DFT results

| formula | space group | case | functional | result |
|---|---|---|---|---|
| Al2CrO6 | R3m | - | r2SCAN | E_form -2.5 eV atom⁻¹ |
| tetragonal Th2Pd | I4/mcm | - | r2SCAN, from the Fermi surface | directionally averaged Drude plasma energy 3.80 eV |
| monoclinic CsLa3O2N2 | Cm | - | r2SCAN+rVV10 | crystallographic density D_x 6.43 g/cm3; signed distance to the hull of all other phases (positive above) 8 meV per atom; cohesive energy 5.83 eV atom⁻¹ |
| TlCrGeS4 | P2/m | double counting: following, kelvin: 600 | PBEsol+DMFT at 600 K | magnetic-ion PDOS normalized to the total DOS at the poorer DMFT gap edge (0 when the gap is absent or determined by a wide band) 33 % |